EAM (force field) run on CuAl3 (C2/m) finished: volume = 14 Å³/atom
GGA-PBE run on Al3Fe (No. 221), -3.6% biaxial strain in the (110) plane (remark: doubtful) finished: density of states within about 0.2 eV of the Fermi level = 0.735 states/eV per atom, mean Fermi velocity = 3.538 10⁵ m/s, energy relative to the unstrained cell = 29.17 meV/atom, mean in-plane stress, positive in tension = -9.761 GPa
PET-MAD-S 1.6 (machine-learned potential) run on KCo2In9 (No. 191) finished: lowest optical phonon at the zone centre (negative if imaginary) = 17.38 cm⁻¹
LDA run on YAg3C (No. 221), on the lattice of ScAg3C finished: lowest optical phonon at the zone centre (negative if imaginary) = -68.69 cm⁻¹